At the r²SCAN level, La4RuZn2 (space group C2/m) shows a Zn NQCC (absolute value) of 8.92 MHz and a highest NQR transition frequency for Zn of 2.57 MHz.

At the r²SCAN level, V2MnNiIr2Al2 (space group P-4m2) shows an Ir 5d PDOS per atom integrated over occupied states of 8.1, a centroid of the occupied Ir 5d PDOS (EF = 0) of -4.03 eV, an Al 3p PDOS per atom integrated over occupied states of 2.6 and a centroid of the occupied Al 3p PDOS (EF = 0) of -4.31 eV.

At the r²SCAN level, Ni2RuSe4 (space group P-1) shows a 44 component of the elastic stiffness tensor in Voigt notation of 51.2 GPa, a 55 component of the elastic stiffness tensor in Voigt notation of 61.5 GPa, a 66 component of the elastic stiffness tensor in Voigt notation of 54.3 GPa, a 14 component of the elastic stiffness tensor in Voigt notation of -5.5 GPa, a 15 component of the elastic stiffness tensor in Voigt notation of -11.7 GPa and a 16 component of the elastic stiffness tensor in Voigt notation of 19.4 GPa.

According to r²SCAN, Co2CrAl (space group Fm-3m) has a cobalt site moment of 0.90 μ_B, a chromium site moment of 1.54 μ_B and an aluminum site moment of -0.09 μ_B.

At the r²SCAN level, Ta3Au2 (space group I4/mmm) shows an imaginary part of the interband dielectric function at 0.5 eV of 44, an imaginary part of the interband dielectric function at 0.75 eV of 26, an imaginary part of the interband dielectric function at 1 eV of 22, an imaginary part of the interband dielectric function at 1.25 eV of 27, an imaginary part of the interband dielectric function at 1.5 eV of 25 and an imaginary part of the interband dielectric function at 2 eV of 21.

At the r²SCAN level, LaMg4Ru (space group Pmma) shows a Fermi-level density of states of 0.60 per eV per atom.

At the r²SCAN level, Zr2Ni3Ga5 (space group Cmc2_1) shows a plasma energy of 3.23 eV, a Fermi-surface rms average of vF of 4.07 ×10⁵ m/s, a product of resistivity and mean free path of 20.0 ×10⁻¹⁶ Ω m², a smallest intraband plasma frequency of 1.58 eV, a Drude plasma energy (maximum over directions) of 4.83 eV and a product of resistivity and electron mean free path along the most favourable axis of 9.39 ×10⁻¹⁶ Ω m².

According to r²SCAN, Sr2Ta2O7 (space group C2/m) has a 11 component of the elastic stiffness tensor in Voigt notation of 154 GPa, a 12 component of the elastic stiffness tensor in Voigt notation of 70.6 GPa, a 13 component of the elastic stiffness tensor in Voigt notation of 78.1 GPa, a 22 component of the elastic stiffness tensor in Voigt notation of 106 GPa, a 23 component of the elastic stiffness tensor in Voigt notation of 73.9 GPa and a 33 component of the elastic stiffness tensor in Voigt notation of 107 GPa.